First-principles data

## (1 0 0)-oriented tetragonal hafnium(IV) oxide surface, 9.0-Å-thick slab
SevenNet-l3i5 (machine-learned potential) results
surface energy: 1.4 J/m2

## Zn3MgAg2 in Cmcm, #63
DFT-r2SCAN results
density: 7.493 g/cm³
mean distance to the nearest neighbour: 2.628 Å
lattice constant a: 5.093 Å
lattice constant b: 9.403 Å
lattice constant c: 8.073 Å
mean distance from Zn to its 6 nearest neighbours: 2.567 Å

## RuReTa2 in Fm-3m, #225
DFT-PBEsol results
density of states within about 0.2 eV of the Fermi level: 0.672 states/eV per atom
mean Fermi velocity: 4.467 10⁵ m/s

## PbSnSi4C5Ge in Cm, #8
LAK results
density of states within about 0.4 eV of the Fermi level: 0.033 states/eV per atom